Simulation summary

the reaction Mo(CH2CHCH2)Cp(CO)2* → MoCp(CO)2* + CH2CHCH2* on Mo(110) precovered with 4.6 H per nm² (slab cell with a surface area of 1.75 nm²) was studied in harmonic transition-state theory on rev-vdW-DF2 (remark: this method missed its lab check on clean surfaces' barriers; only an estimate, as no saddle converged; may be too fast, as any rise to the separated fragments isn't counted), where its log10 of the reaction probability per collision from the gas (300 °C, if the layer doesn't block it) equals 0.0.
Within r²SCAN on r²SCAN+rVV10 geometries, an N atom (in C9H24HfN3; bonded to 2 C and Hf; one of 3 alike) of the adsorbed product of the step Si-H* + Hf(NEtMe)4 → Si-Hf(NEtMe)3* + HNEtMe on H/Si(111) (1 ML, one H on each top Si) (at a coverage of 0.87/nm²) (remark: the product may have lower forms) is found to have a Bader charge of N (ground state) of -1.30 e, a Bader charge of N (with the core hole, counting its charge) of -1.19 e and an adsorbate's gain of Bader electrons with the core hole (which overstates the charge transfer) of 0.20.
Within r²SCAN+rVV10, a single Rh atom adsorbed on Cu(111) (remark: this method missed its lab check on barriers; functionals disagree on its spin) is found to have a hopping diffusion barrier in the easiest direction of 0.033 eV.
Interstitial Li in Ta3N5 (Cmcm) (with the pure elements as reservoirs) was studied in HSE06 (remark: a lower state may be missing; not checked against measurements), where its formation energy with Fermi level in mid gap equals -2.05 eV, its most stable charge with Fermi level in mid gap equals 1 e and its formation energy with Fermi level at valence band top (charge +1) equals -3.18 eV.
Within DD-r²SCAN, Ag on Hf's site in monoclinic HfO2 (P21/c) (net spin 0 μB at charge +1 and 1 μB at charge 0) (remark: one charge is never the lowest (negative U); the carrier changes its orbital on the way; one vibration describes it poorly; from an extrapolated curve; such barriers missed their lab check, and real ones can be far lower) is found to have a classical capture barrier from the configuration-coordinate curves (electron capture at charge +1) of 0.21 eV.
Within r2SCAN, an O atom (bonded to 3 Ga; 2.76 Å from the defect) at an O vacancy holding one H (charge +1; as H on metal; the missing O was bonded to 2 Ga and 1 Zn; nearest metals Zn at 1.9 Å, Ga at 2.1 Å, Ga at 2.2 Å, Ga at 3.2 Å and Zn at 3.2 Å) in amorphous gallium zinc oxide with an atomic Ga:Zn ratio of 1:1 (remark: not checked against measurements; a learned potential made the glass; without the cell's charged background, about 0.2 eV higher per unit of positive charge; with the core hole its sign may differ) is found to have an initial-state O 1s binding-energy shift (relative to its element's mean in the defect-free film) of 0.94 eV and an initial-state O 1s binding-energy shift (relative to the same atom without the defect) of 0.07 eV.
An O atom (neighbours Ga at 2.02 Å (which has 5 O), In at 2.06 Å (5 O), In at 2.12 Å (5 O), Zn at 2.40 Å (5 O); 2.55 Å from the defect) at an O vacancy holding two H (charge 0; as two H on metals; the missing O was bonded to 1 In, 1 Ga and 1 Zn; nearest metals Ga at 1.8 Å, Zn at 2.2 Å, In at 2.3 Å, Zn at 2.8 Å and Ga at 3.6 Å) in amorphous InGaZnO4 was studied in HSE06 on r²SCAN geometries (remark: such values missed their lab check; a learned potential made the glass; includes a lasting rearrangement of the glass), where its quadrupole coupling C_Q of ¹⁷O equals 4.25 MHz and its field-gradient asymmetry η equals 0.12.
Zr(NMe2)4 adsorbed on bare NiSi(010), in the setting Pnma, whose b is the shortest axis (intact molecule, surface coverage 0.44 nm^-2) was studied in rev-vdW-DF2 (remark: partly dissociated, with a bond stretched by over 18%; the thin slab distorts; the surface is metastable, as it has a lower form), where its shortest bond from adsorbate Zr to surface Ni equals 2.94 Å.
Within rev-vdW-DF2, adjacent W and S vacancies in a freestanding 2H-WS₂ monolayer (remark: such values missed their lab check) is found to have a transition level above valence band (-1/-2) of 2.05 eV, a transition level below conduction band (-1/-2) of -0.19 eV and a transition level relative to the vacuum level (-1/-2) of -3.88 eV.
Within r²SCAN+rVV10//rev-vdW-DF2, H/ScSi(010) (adatom layer, Sc/Si-terminated surface, c < a < b) (slab cell with a surface area of 1.16 nm²) (remark: not checked against measurements) is found to have a mean formation energy per adsorbate (0.9 per nm², against H2(g)) of -0.43 eV, a mean formation energy per adsorbate (2.6 per nm², against H2(g)) of -0.43 eV, a mean formation energy per adsorbate (5.2 per nm², against H2(g)) of -0.27 eV, a mean formation energy per adsorbate (6.9 per nm², against H2(g)) of -0.22 eV, a mean formation energy per adsorbate (9.5 per nm², against H2(g)) of -0.17 eV and a mean formation energy per adsorbate (12.0 per nm², against H2(g)) of -0.16 eV.
C at the Cu(111)/TaN(0001) coincidence interface with Ta-terminated WC-type TaN (ground-state interstitial site, one solute per 0.66 nm² of interface, 4:3 surface-cell match, rotation angle 30°, TaN under -0.6% and -0.6% in-plane strain) was studied in r2SCAN (remark: not checked against measurements; an idealized interface, with no sites tried inside the TaN; the two sides sheared, so it depends on the coverage), where its segregation energy from an interstitial site in bulk Cu (negative if bound) equals -2.02 eV.
the (314̄0) 180° domain wall in wurtzite AlN (kinked IDB*, kink spacing 3½ cells, migrating by kink motion, +1% biaxial strain perpendicular to the polar axis) was studied in HSE06 on r²SCAN+rVV10 geometries (remark: not checked against measurements; small changes of the gap are unreliable), where its calculated band gap (of a single domain, on the supercell's k-mesh) equals 5.4 eV, its calculated band gap (with the walls, on the supercell's k-mesh) equals 5.3 eV, its valence band edge relative to a single domain's equals 0.09 eV and its conduction band edge relative to a single domain's equals -0.03 eV.